DFT results

r2SCAN+rVV10 run on Ru/o-ZrO2/Ru stack in short circuit ((111)-oriented Pca2_1 film, (0001)-oriented metal), 6 cation planes thick, hcp Ru strained to fit the film, abrupt single-domain model, polarization counted from cubic fluorite, polarized from bottom to top, with one O vacancy just under cation plane 6 from the bottom (by its place in the cubic fluorite), on a site that is threefold in the bulk, one per 46 Å², neutral cell, planes counted from the interface that the polarization points away from (remark: not checked against measurements) finished: PDOS of cation plane 1 at the Fermi level = 0.090 per eV per cation, PDOS of cation plane 2 at the Fermi level = 0.0050 per eV per cation, PDOS of cation plane 3 at the Fermi level = 0.00033 per eV per cation, PDOS of cation plane 4 at the Fermi level = 0.00046 per eV per cation, PDOS of cation plane 5 at the Fermi level = 0.0083 per eV per cation, PDOS of cation plane 6 at the Fermi level = 0.12 per eV per cation
r2SCAN+rVV10 run on short-circuited TiN(111)/ZrO2(001)/TiN(111) capacitor with a polar Pca2_1 film and Ti-terminated electrodes, 8 cation planes thick, rock-salt TiN strained to fit the film, abrupt single-domain model, polarization counted from cubic fluorite, with 1/2 H added for each outermost cation at its top interface, polarized toward the top interface, planes counted from the interface that the polarization points away from (remark: not checked against measurements) finished: PDOS of cation plane 1 at the Fermi level = 0.25 per eV per cation, PDOS of cation plane 2 at the Fermi level = 0.018 per eV per cation, PDOS of cation plane 3 at the Fermi level = 0.0020 per eV per cation, PDOS of cation plane 4 at the Fermi level = 0.00033 per eV per cation, PDOS of cation plane 5 at the Fermi level = 0.00089 per eV per cation, PDOS of cation plane 6 at the Fermi level = 0.013 per eV per cation